AlFe3 in I4/mmm, tetragonal; DFT-r2SCAN; mean atoms-in-molecules (AIM) charge on Fe: -0.47 e; mean atoms-in-molecules (AIM) charge on Al: 1.40 e
K2Ce2MnSe6 in C2/m; r2SCAN+rVV10; Curie temperature: 23 K; T_MFA: 47 K; Weiss temperature: 47 K; magnon bandwidth W: 7.4 meV
CuMnY2C in P4/mmm, tetragonal; DFT-r2SCAN; free-carrier plasma energy without interband screening: 2.92 eV; smallest principal Drude plasma energy ħω_p: 2.82 eV; energy of the lowest plasmon mode: 13.62 eV; fraction of incident sunlight absorbed by an opaque specimen: 51 %; VLT (10 nm film): 33 %; spectral width of the indefinite-permittivity range: 0.00 eV
BaScTe3 in C2/m; r2SCAN+rVV10; V/N: 36.3 Å³/atom
SnMnMg14 in Amm2, orthorhombic, 119Sn Mössbauer parameters; DFT-r2SCAN; Sn IS vs. CaSnO3 or SnO2: 2.19 mm/s; electric quadrupole splitting at the tin nucleus: -0.24 mm/s; electric field gradient (EFG) V_zz at tin nuclei: 2.76 ×10²¹ V/m²; asymmetry parameter η of the Sn EFG tensor: 0.45
ZnPd7 in Fm-3m, cubic; DFT-r2SCAN; average Bader volume per Pd atom: 15.2 Å^3; average Bader volume per Zn atom: 11.2 Å^3
Ti2PuBa3O9 in P-3m1, trigonal; r2SCAN+U; absolute local spin moment on Pu including SOC: 3.33 μ_B
cubic double perovskite WMnSr2O6; r2SCAN+U; electron density-of-states effective mass: 5.7 m₀; conduction-band effective DOS at 300 K: 3.4e+20 cm⁻³; energy of the next same-spin conduction band above the lowest conduction band: 0.08 eV; hole effective mass m_h*: 9.7 m₀; hole DOS effective mass: 16 m₀; hole effective density of states (Nv) at 300 K: 1.6e+21 cm⁻³
Pt8Cr2Mo in C2/m, monoclinic; DFT-r2SCAN; product of resistivity and electron mean free path along the least favourable axis: 25.0 ×10⁻¹⁶ Ω m²
Cr2P4O13 in P21/c, monoclinic; r2SCAN+U; bulk elastic modulus: 70 GPa
PbTl2At4 in Cmmm, orthorhombic; r2SCAN+rVV10; V/N: 47.8 Å³/atom
inverse perovskite SnNd3N; r2SCAN+rVV10; C_abs/V of a small sphere in water (400–700 nm): 17 μm²/μm³; C_abs/V of a small sphere in water (700–1350 nm): 6.4 μm²/μm³
Cs2Li2CoO4 in P-1; r2SCAN+U; T_MFA: 21 K; Weiss temperature: -23 K; magnon bandwidth W: 2.6 meV; spin-wave velocity along the fastest direction: 1.4 km/s; minimum spin-wave velocity: 0.08 km/s
CoAg3Cl2F6 in P-1, triclinic; r2SCAN+U; conduction-band effective mass: 3.30 m₀
InRb6P3S14 in C2/c, monoclinic; r2SCAN+rVV10; elastic modulus c44: 7.6 GPa; elastic modulus c55: 13.6 GPa; elastic modulus c66: 10.3 GPa; elastic modulus c15: 3.9 GPa; elastic modulus c25: -1.0 GPa; elastic modulus c35: 4.7 GPa
Li2SnSe3·7H2O in P-1, triclinic; r2SCAN+rVV10; electron density-of-states effective mass: 1.2 m₀; conduction-band effective DOS at 300 K: 3.5e+19 cm⁻³; splitting between the lowest and second-lowest conduction bands: 0.91 eV; hole effective mass m_h*: 3.9 m₀; hole DOS effective mass: 7.7 m₀; hole effective density of states (Nv) at 300 K: 5.4e+20 cm⁻³
AgVAsO6 in C2/c; DFT-r2SCAN; formation energy from the elements: -1.45 eV per atom
Pt3YP in P4mm, tetragonal; DFT-r2SCAN; bulk elastic modulus: 184 GPa
C13H14N6O6 in P-1, triclinic; r2SCAN+rVV10; V/N: 8.9 Å³/atom
V3K5Br12 in P-62m, hexagonal; r2SCAN+U+rVV10; μ_V: 2.37 μ_B
Ba2As2O5 in P21/c, monoclinic; DFT-HSE06; theoretical bandgap energy: 4.12 eV
EuCaSe2 in R-3m, rhombohedral; r2SCAN+rVV10; closest Ca–Se contact distance: 2.97 Å; closest Eu–Se contact distance: 3.03 Å
CdCu2SiTe2Se2 in Fmm2, orthorhombic; r2SCAN+rVV10; electric field gradient (EFG) V_zz at silicon nuclei: 0.35 ×10²¹ V/m²; asymmetry parameter η of the Si EFG tensor: 0.64; electric field gradient (EFG) V_zz at tellurium nuclei: 37.7 ×10²¹ V/m²; asymmetry parameter η of the Te EFG tensor: 0.58; electric field gradient (EFG) V_zz at selenium nuclei: 23.3 ×10²¹ V/m²; asymmetry parameter η of the Se EFG tensor: 0.02
CuAu4Al3 in I4/mmm; DFT-r2SCAN; formation energy from the elements: -0.27 eV per atom